Compound & Symmetry & System & Method & Remark & Result \\
\hline
tetragonal tungsten trisulphide (WS3) & #129 & - & DFT (r2SCAN) & doubtful: it includes the strain energy of another functional's geometry & E_form -0.1 eV per atom \\
orthorhombic Hg2Cd2SeSTe2 & #25 & -1.5% biaxial strain in the (010) plane & DFT (PBEsol) & - & total energy per atom referenced to zero strain 3.325 meV per atom; average in-plane normal stress (+ tensile, − compressive) -1.110 GPa \\